Simulation summary

crystal & space group & theory & E_f [eV atom⁻¹] \\
\hline
sodium copper gallium oxide (Na4Cu3GaO8) & P2/m, monoclinic & r2SCAN+U & -1.34 \\
Nb-Fe compound Nb8Fe & Fmmm, orthorhombic & r2SCAN & 0.07 \\